First-principles data

With rev-vdW-DF2//r²SCAN+rVV10, we obtain for the reaction Hf(OCH3)* + F* + Si(CH3)3(OCH3)(g) → Hf(OCH3)2* + SiF(CH3)3(g) at a top Hf atom (originally bonded to 5 F and 1 O) on amorphous-phase HfO₂, θ(F) = 6.7 nm⁻² (1.19 nm² supercell) (remark: not checked against measurements; one patch of a glass that a learned potential made; the surface is metastable, as it has a lower form) a reaction energy of the ligand's uptake of -0.46 eV.
Calculations on the reaction Ga(CH3)2* + F* + Al(CH3)3(g) → Ga(CH3)3* + AlF(CH3)2(g) at a top Ga atom (originally bonded to 3 F and 2 O) on fluorinated β-Ga2O3(010), with 11.6 F per nm² (1.37 nm² cell) with ωB97M-V//r²SCAN+rVV10 (remark: not checked against measurements; a state may be metastable; the surface is metastable, as it has a lower form) yield a reaction energy of the ligand's uptake of -0.16 eV.
Calculations on the reaction Ni(py)* + pyridine(g) → Ni(py)2* (py = pyridine) at the added Ni atom (originally bonded to 4 Cl) on NiCl₂(101̄4) surface with one added formula unit of NiCl₂ (1.44 nm² supercell) with r²SCAN+rVV10 (remark: not checked against measurements) yield a reaction energy of the ligand's uptake of -1.12 eV.
Calculations on the reaction Hf(acac)2* + F* + Hacac(g) → Hf(acac)3* + HF(g) at a top Hf atom (originally bonded to 6 F) on HfF₄ surface with (100) orientation (1.52 nm² supercell) with r²SCAN+rVV10 (remark: not checked against measurements; a state may be metastable) yield a reaction energy of the ligand's uptake of 0.54 eV.
With r²SCAN+rVV10, we obtain for the reaction Al(HCOO)* + F* + HCOOH(g) → Al(HCOO)2* + HF(g) at a top Al atom (originally bonded to 5 F) on amorphous AlF₃ model (1.39 nm² supercell) (remark: not checked against measurements; a state may be metastable; one site of one small amorphous model) a reaction energy of the ligand's uptake of 0.33 eV.
Calculations on the reaction Al(acnac)* + F* + Hacnac(g) → Al(acnac)2* + HF(g) (acnac = 4-iminopent-2-en-2-olate) at a top Al atom (originally bonded to 3 O and 3 F) on fluorine-passivated α-Al₂O₃(0001) with 15.3 fluorine atoms per nm² (1.37 nm² supercell) with ωB97M-V//r²SCAN+rVV10 (remark: not checked against measurements; a state may be metastable; crowded by its periodic images) yield a reaction energy of the ligand's uptake of -0.09 eV.
Calculations on the reaction Zr(NMe2)3* + F* + Ga(NMe2)3(g) → Zr(NMe2)4* + GaF(NMe2)2(g) at a top Zr atom (originally bonded to already come out onto the surface, 6.4 Å from its site, and has 6 F) on surface-fluorinated monoclinic ZrO₂(1̄11) (F coverage: 18.0 atoms/nm²) (surface: rebuilt, cell area: 1.33 nm²) with HSE06-D3(BJ)//r²SCAN+rVV10 (remark: not checked against measurements; a state may be metastable; includes a rearrangement of the surface; the surface has many rebuilt forms, and lower ones may exist; the surface is metastable, as it has a lower form) yield a reaction energy of the ligand's uptake of 0.10 eV.
With RPBE//r²SCAN+rVV10, we obtain for the reaction HfBr* + F* + SiBr4(g) → HfBr2* + SiFBr3(g) at the added Hf atom (originally bonded to 6 F) on HfF₄(100) surface with one added formula unit of HfF₄ (1.52 nm² supercell) (remark: not checked against measurements) a reaction energy of the ligand's uptake of -0.11 eV.
With HSE06-D3(BJ)//r²SCAN+rVV10, we obtain for the reaction Zr* + F* + HCl(g) → ZrCl* + HF(g) at a top Zr atom (originally bonded to 6 F) on beta-ZrF₄ (1̄11) (1.80 nm² supercell) (remark: not checked against measurements) a reaction energy of the ligand's uptake of 0.19 eV.
Calculations on the reaction ZnI* + F* + SiI4(g) → ZnI2* + SiFI3(g) at a top Zn atom (originally bonded to 4 F and 1 O) on fluorinated wurtzite ZnO(10-10), with 11.9 F per nm² (1.34 nm² cell) with RPBE//r²SCAN+rVV10 (remark: not checked against measurements; a state may be metastable; the surface is metastable, as it has a lower form) yield a reaction energy of the ligand's uptake of -0.56 eV.
Calculations on the reaction Y* + F* + CH4(g) → Y(CH3)* + HF(g) at a top Y atom (originally bonded to 8 F) on YF₃ surface with (010) orientation (1.66 nm² supercell) with RPBE//r²SCAN+rVV10 (remark: not checked against measurements) yield a reaction energy of the ligand's uptake of 2.96 eV.
With rev-vdW-DF2//r²SCAN+rVV10, we obtain for the reaction Ga(OCH3)2* + F* + CH3OH(g) → Ga(OCH3)3* + HF(g) at a top Ga atom (originally bonded to 5 F) on fivefold-coordinated site on GaF₃(011̄2) (2.01 nm² supercell) (remark: not checked against measurements; a state may be metastable) a reaction energy of the ligand's uptake of 0.53 eV.
With HSE06-D3(BJ)//r²SCAN+rVV10, we obtain for the reaction In* + Hacac(g) → In(acac)* + H* (on O) at a top In atom (originally bonded to 5 O) on bare bixbyite In₂O₃(111) surface (1.78 nm² supercell) (remark: not checked against measurements; a state may be metastable) a reaction energy of the ligand's uptake of -2.15 eV.